Calculated properties

r2SCAN and HSE06 gives Cu$_3$Ga$_2$(SeO$_3$)$_6$ in P2$_1$/c, #14 an ε$_∞$ of 3.55, a phonon contribution to the static permittivity of 4.82, a RI of 1.89, a Δn of 0.088, a R (below E$_g$) of 0.094 and an electronic contribution to the polarizability of 41.8 Å³ per formula unit. HSE06 gives Li$_{10}$B$_{14}$O$_{25}$Cl$_2$ in F23, #196 an ε$_∞$ of 2.66, a RI of 1.63, a Δn of 0.000, a R (below E$_g$) of 0.057 and an electronic contribution to the polarizability of 37.6 Å³ per formula unit. HSE06 predicts that BaSbF$_7$ in P$\bar{1}$, #2 has an ε$_∞$ of 2.19, a RI of 1.48, a Δn of 0.023, a R (below E$_g$) of 0.037 and an electronic contribution to the polarizability of 9.03 Å³ per formula unit. HSE06 gives delafossite CuScO2 in R-3m an ε$_∞$ of 4.65, a RI of 2.16, a Δn of 0.176, a R (below E$_g$) of 0.134 and an electronic contribution to the polarizability of 6.66 Å³ per formula unit. HSE06 gives MgZnSe2 in Cm an ε$_∞$ of 5.04, a RI of 2.25, a Δn of 0.026, a R (below E$_g$) of 0.147 and an electronic contribution to the polarizability of 13.3 Å³ per formula unit. HSE06 predicts that Zn$_3$O(SO$_4$)$_2$ (zinc oxysulfate) in Cmcm, #63 has an ε$_∞$ of 2.69, a RI of 1.64, a Δn of 0.019, a R (below E$_g$) of 0.059 and an electronic contribution to the polarizability of 14.9 Å³ per formula unit. r2SCAN and r2SCAN+rVV10 predicts that WMoTeSe$_3$ in P$\bar{6}$m2, #187 has an ε$_∞$ of 13.3, a phonon contribution to the static permittivity of 0.46, a RI of 3.65, a Δn of 1.424, a R (below E$_g$) of 0.325 and an electronic contribution to the polarizability of 25.1 Å³ per formula unit. HSE06 predicts that BaSnV$_2$O$_8$ (barium tin vanadium oxide) in C2/m, #12 has an ε$_∞$ of 3.30, a RI of 1.82, a Δn of 0.065, a R (below E$_g$) of 0.084 and an electronic contribution to the polarizability of 19.7 Å³ per formula unit. r2SCAN+U and HSE06 predicts that ZnCr$_2$TiO$_6$ (zinc chromium titanium oxide) in R3, #146 has an ε$_∞$ of 5.05, a phonon contribution to the static permittivity of 10.4, a RI of 2.25, a Δn of 0.061, a R (below E$_g$) of 0.147 and an electronic contribution to the polarizability of 13.7 Å³ per formula unit. HSE06 gives C$_6$H$_4$CdN$_4$S$_2$ in P2$_1$/m, #11 an ε$_∞$ of 3.08, a RI of 1.76, a Δn of 0.323, a R (below E$_g$) of 0.075 and an electronic contribution to the polarizability of 22.5 Å³ per formula unit. r2SCAN gives NaCaSiO$_3$(OH) in P2$_1$, #4 an ε$_∞$ of 2.63, a phonon contribution to the static permittivity of 6.08, a RI of 1.62, a Δn of 0.041, a R (below E$_g$) of 0.056 and an electronic contribution to the polarizability of 7.79 Å³ per formula unit. HSE06 gives Ba$_2$Ca$_2$Bi$_2$Se (barium calcium bismuth selenide) in I4/mmm, #139 an ε$_∞$ of 9.53, a RI of 3.09, a Δn of 0.166, a R (below E$_g$) of 0.261 and an electronic contribution to the polarizability of 46.6 Å³ per formula unit. r2SCAN and r2SCAN+rVV10 predicts that Ba2TeF2 in I4/mmm has an ε$_∞$ of 4.17, a phonon contribution to the static permittivity of 6.81, a RI of 2.04, a Δn of 0.199, a R (below E$_g$) of 0.117 and an electronic contribution to the polarizability of 16.2 Å³ per formula unit. r2SCAN gives Na$_3$SbS$_3$ (sodium thioantimonate(III)) in P2$_1$3, #198 an ε$_∞$ of 4.57, a phonon contribution to the static permittivity of 7.11, a RI of 2.14, a Δn of 0.000, a R (below E$_g$) of 0.131 and an electronic contribution to the polarizability of 21.1 Å³ per formula unit. HSE06 predicts that BiO$_2$ (bismuth tetroxide) in C2/c, #15 has an ε$_∞$ of 5.79, a RI of 2.41, a Δn of 0.154, a R (below E$_g$) of 0.171 and an electronic contribution to the polarizability of 6.29 Å³ per formula unit. HSE06 predicts that Zn$_2$MnF$_6$ (zinc manganese fluoride) in R3, #146 has an ε$_∞$ of 2.20, a RI of 1.48, a Δn of 0.011, a R (below E$_g$) of 0.038 and an electronic contribution to the polarizability of 7.94 Å³ per formula unit. HSE06 gives CuMg$_3$O$_4$ (copper magnesium oxide) in Pm$\bar{3}$m, #221 an ε$_∞$ of 3.98, a RI of 1.99, a Δn of 0.000, a R (below E$_g$) of 0.110 and an electronic contribution to the polarizability of 8.81 Å³ per formula unit. r2SCAN and HSE06 gives Sr$_4$Ru$_2$O$_9$ (strontium ruthenium oxide) in P321, #150 an ε$_∞$ of 4.22, a phonon contribution to the static permittivity of 9.43, a RI of 2.05, a Δn of 0.038, a R (below E$_g$) of 0.119 and an electronic contribution to the polarizability of 27.0 Å³ per formula unit. r2SCAN predicts that LaZn$_3$As$_3$ (lanthanum zinc arsenide) in Pnma, #62 has an ε$_∞$ of 15.3, a phonon contribution to the static permittivity of 15.4, a RI of 3.92, a Δn of 0.178, a R (below E$_g$) of 0.352 and an electronic contribution to the polarizability of 29.5 Å³ per formula unit. r2SCAN predicts that Cs$_2$NaInF$_6$ (cesium sodium indium fluoride) in Fm$\bar{3}$m, #225 has an ε$_∞$ of 2.27, a phonon contribution to the static permittivity of 4.26, a RI of 1.51, a Δn of 0.000, a R (below E$_g$) of 0.041 and an electronic contribution to the polarizability of 12.4 Å³ per formula unit. r2SCAN and HSE06 gives alpha-Sr$_2$Cu(BO$_3$)$_2$ an ε$_∞$ of 3.05, a phonon contribution to the static permittivity of 4.79, a RI of 1.75, a Δn of 0.085, a R (below E$_g$) of 0.074 and an electronic contribution to the polarizability of 13.1 Å³ per formula unit. HSE06 predicts that CoMn3O8 in R-3m has an ε$_∞$ of 6.89, a RI of 2.62, a Δn of 1.212, a R (below E$_g$) of 0.201 and an electronic contribution to the polarizability of 19.6 Å³ per formula unit. r2SCAN gives MgSeO4 in Pnma an ε$_∞$ of 2.78, a phonon contribution to the static permittivity of 4.94, a RI of 1.67, a Δn of 0.013, a R (below E$_g$) of 0.063 and an electronic contribution to the polarizability of 6.64 Å³ per formula unit. r2SCAN gives CaMgTi$_2$O$_6$ (calcium magnesium titanium oxide) in R3, #146 an ε$_∞$ of 4.42, a phonon contribution to the static permittivity of 14.2, a RI of 2.10, a Δn of 0.259, a R (below E$_g$) of 0.126 and an electronic contribution to the polarizability of 14.1 Å³ per formula unit.